First-principles data

Formula  Case  Theory  Remark  Result
clean Ru(0001) surface  reaction HfI4 → HfI3* + I* at a full inhibitor layer of trimethoxy(propyl)silane (bound by Si(nPr)(OMe)3 → SiC6H15O3* + ½ H2; 1.9 per nm²), at a gas pressure of 10 Pa, in a 1.57 nm² simulation cell  transition-state theory on r²SCAN+rVV10  not checked against measurements; from a constrained structure, not a true saddle; other bonds change too; the inhibitors move aside, over an unknown barrier; the top may be a constrained point on the way into the layer; with estimated vibrations  log10 of the net rate per site in s⁻¹ at 150 °C, ignoring competing reactions 4.0; log10 of the net rate per site in s⁻¹ at 250 °C, ignoring competing reactions 3.9; log10 of the net rate per site in s⁻¹ at 350 °C, ignoring competing reactions 3.9
hydroxylated (-111) face of monoclinic-phase HfO2 with singly coordinated OH at 2.3 nm⁻² and bridging OH at 2.3 nm⁻²  band of the bend of OH bonded to two Hf (the higher in wavenumber of 2 such; one mode per cell) at the reacting site before the step O-H* + SiMe2(NMe2)2 → O-SiMe2(NMe2)* + HNMe2, 1.3 nm² surface cell  DFT-PBEsol  not checked against measurements  per-cell infrared absorption intensity for light polarized normal to the surface 0.0 km/mol
gas-phase dissociation InH3(OH2)⁻ (in loosely held pieces) → InH2(OH2)⁻ (as loosely held pieces) + H  -  ωB97M-V//ωB97X-D3(BJ)  not checked against measurements  dissociation energy D_0 2.10 eV
CH3O_ads → CH3_ads + O_ads on silicon-terminated tetragonal WSi2(112)  -  rev-vdW-DF2  the surface itself rearranges  stretched C-O bond length in the TS geometry (bond breaking) 2.25 Å; modulus of the imaginary harmonic frequency of the transition structure on a rigid slab 277 cm⁻¹; net Bader charge of the adsorbate at the transition state -1.38 e; ZPE correction to Ea,fwd -0.16 eV
clean W(110) surface  reaction MoO2Cl2 → MoO2Cl* + Cl* at a full inhibitor layer of aniline (bound by aniline → C6H6N* + ½ H2; 2.0 per nm²), surface cell area 1.48 nm²  r²SCAN+rVV10  not checked against measurements; an unconfirmed saddle  ΔETS (vs. separated reactants) -5.02 eV
amorphous In-Ga-Zn oxide (In:Ga:Zn = 4:2:3)  O atom (bonded to 3 In; 3.51 Å from the defect) at interstitial H (charge -1; as a hydroxyl; nearest metals Zn at 2.7 Å, Ga at 2.7 Å, Zn at 2.7 Å, In at 2.8 Å and In at 3.0 Å)  DFT-r2SCAN  such values missed their lab check; a learned potential made the glass; metals trap two of the electrons, and in HSE06 such forms are almost never as stable as charge +1; includes a lasting rearrangement of the glass  ¹⁷O C_Q 5.60 MHz; electric-field-gradient (EFG) asymmetry η 0.53
C-decorated bcc Mo Σ11(113)[1-10] symmetric tilt GB  interstitial solute, areal density 1.01 nm⁻²  PBEsol + Landauer transport  the same calculation in r2SCAN missed its lab check on pure metals' clean boundaries; may not be converged  excess specific resistance relative to the clean boundary -0.026 fΩ m²; Sharvin-corrected specific resistance 0.791 fΩ m²; mean electron reflection probability 49.9 %; area-normalized Landauer conductance 0.6311 ×10¹⁵ S/m²
amorphous In2O3 (a-In2O3)  O atom (bonded to 3 In; 3.13 Å from the defect) at an O vacancy (charge 0; the missing O was bonded to 4 In; nearest metals In at 2.0 Å, In at 2.0 Å, In at 2.4 Å, In at 2.7 Å and In at 4.0 Å)  DFT-r2SCAN  such values missed their lab check; a learned potential made the glass; it may ionize in a larger cell  ¹⁷O C_Q 2.74 MHz; electric-field-gradient (EFG) asymmetry η 0.43